First-principles data

crystal, symmetry, method, result, expt.
Y₃Ga₅O₁₂ garnet, -, r²SCAN with spin–orbit coupling, r²SCAN energy gap with spin-orbit interaction 4.26 eV, "band gap = 6.6 eV (garnet, 298 K)"
monoclinic C₄H₈ErNO₈, "P2₁, #4", r²SCAN+rVV10, shear modulus 19.2 GPa; Young's modulus E 49.6 GPa; Poisson coefficient 0.29; density 2.96 g/cm³; modulus of hydrostatic compression 35.7 GPa; universal anisotropy index (5G_V/G_R + K_V/K_R − 6) 1.0, -
CsRb5Bi2, P3m1, r²SCAN+rVV10, electron effective mass 0.13 m_0, -
tetragonal strontium yttrium indium oxide SrY₂InO, "P4/mmm, #123", DFT (r2SCAN), formation energy from the elements -1.48 eV per atom, -
MgZr5In3, P63/mcm, DFT (r2SCAN), occupation n_4d per Zr atom 3.1; normalized first moment of the occupied Zr 4d projected density of states about E_F -1.37 eV; occupation n_5s per In atom 1.2; normalized first moment of the occupied In 5s projected density of states about E_F -5.99 eV; occupation n_5p per In atom 2.5; normalized first moment of the occupied In 5p projected density of states about E_F -2.14 eV, -
tetragonal calcium copper zinc silicide CaCuZnSi₂, "I4̄m2, #119", DFT (r2SCAN), unscreened plasma frequency 4.94 eV; Fermi-surface rms average of v_F 8.82 ×10⁵ m/s; figure of merit ρ_0λ 18.3 ×10⁻¹⁶ Ω m²; smallest intraband plasma frequency 4.43 eV; largest intraband plasma frequency 5.18 eV; ρλ along the most favorable axis 17.3 ×10⁻¹⁶ Ω m², -
monoclinic Sr₈SbP₄, "C2/m, #12", r²SCAN+rVV10, spontaneous magnetization 0.019 T; spin polarization at E_F 52 %, -
rhombohedral intermetallic Mg₃CuZn₈, "R3m, #160", DFT (r2SCAN), formation energy from the elements -0.10 eV per atom, -
triclinic C₉H₉N₅O, "P1̄, #2", r²SCAN+rVV10, hole effective mass at 17° from [011] 8.1 m_0; hole effective mass at 18° from [111̄] 9.2 m_0; hole effective mass at 22° from [11̄1] 23 m_0, -
rhombohedral VSiF₆, "R3̄, #148", r²SCAN+U, C15 -17.9 GPa, -
rhombohedral tantalum vanadium carbide Ta₂VC₂, "R3̄m, #166", DFT (r2SCAN), ε_1 at 633 nm 5.4; dielectric loss factor ε″ at 633 nm wavelength 19, -
tetragonal zinc aluminum telluride ZnAl₂Te₄, "P4̄2m, #111", hybrid DFT (HSE06), calculated direct gap E_g^dir 2.27 eV; calculated E_g^SOC 2.00 eV; calculated min. direct gap (incl. SOC) 2.00 eV, -
monoclinic K₂CeBr₄Cl₂, "C2/m, #12", r²SCAN+rVV10, energy separation ΔE to the next valence band 0.14 eV, -
hexagonal intermetallic BaPtBi, "P6₃/mmc, #194", r²SCAN+rVV10, magnetic moment at the Pt site 0.09 μ_B; magnetic moment at the Bi site 0.04 μ_B, -
Pd3CuZn6, P21/m, DFT (r2SCAN), average Bader charge of Pd -0.55 e; average Bader charge of Cu -0.12 e; average Bader charge of Zn 0.30 e, -
tetragonal intermetallic LaMgIn₂, "P4/mmm, #123", DFT (r2SCAN), mean Bader atomic volume of lanthanum 25.1 Å³; mean Bader atomic volume of magnesium 11.8 Å³; mean Bader atomic volume of indium 35.2 Å³, -
LiBa4CuO4(CO3)2, I-42m, DFT (r2SCAN), electron density-of-states effective mass 4.0 m_0; conduction band effective density of states N_c at room temperature 2e+20 cm^-3; energy difference between the first and second conduction bands 3.36 eV; hole eff. mass 2.2 m_0; density-of-states mass m_d* for holes 4.0 m_0; N_v at room temperature 2e+20 cm^-3, -
monoclinic BiSbF₈, "P2₁/m, #11", r²SCAN+rVV10, energy above hull (E_hull) 0.0 meV atom⁻¹; cohesion energy 3.80 eV per atom; density 5.61 g/cm³; formation energy with SOC -2.494 eV per atom, -
tetragonal yttrium zirconium antimonide Y₄ZrSb₅, "I4/mmm, #139", r²SCAN+rVV10, electronic density of states at the Fermi level N(E_F) 0.25 per eV per atom, -
trigonal lithium barium cerium chloride LiBaCeCl₆, "P3̄1c, #163", r²SCAN+U, electron density-of-states effective mass 31 m_0; conduction band effective density of states N_c at room temperature 4.3e+21 cm^-3; spacing of the two lowest conduction bands in the spin channel of the CBM 0.00 eV; energy of the opposite-spin conduction band minimum above the CBM 0.84 eV; density-of-states mass m_d* for holes 27 m_0; N_v at room temperature 3.5e+21 cm^-3, -
La3ZnAlSe7, P63, r²SCAN+rVV10, m_e* (∥ ab) 0.80 m_0; electron effective mass along the c axis 2.0 m_0, -
hexagonal WMo₃Te₂Se₆, "P6̄m2, #187", r²SCAN+rVV10, formation energy from the elements -0.56 eV per atom, -
RbSr2RuO5, Immm, DFT (r2SCAN), electron effective mass 3.60 m_0, -
monoclinic chromium fluoride CrF₅, "P2₁, #4", r²SCAN+U+rVV10, nearest-neighbour Cr–F distance 1.69 angstrom, -